With r2SCAN meta-GGA, we obtain for substitutional hydrogen on an oxygen site, H_O, in amorphous indium aluminum zinc oxide (In:Al:Zn = 3:1:2) (Zn–H–In bridge in charge state 0, Zn–H 1.74 Å, H–In 2.00 Å, min. H···O separation 2.85 Å) (remark: a learned potential made the glass) a Bader atomic charge of H of -0.47 e.